r2SCAN run on SrGe3 (space group I4/mmm) finished: bulk modulus = 50 GPa
r2SCAN0 run on KCaBO3 (space group C2/c) finished: calculated band gap = 6.3 eV
r2SCAN+rVV10 run on Cu₂As (space group P4/nmm) finished: contrast of the reflectance between polarisations at 633 nm = 19 points
the bands' velocities (r2SCAN, with PBEsol's spin-orbit correction) run on AlHf₂N MAX phase, spin-orbit: if heavy finished: plasma energy in r2SCAN, with any correction for spin-orbit coupling = 4.26 eV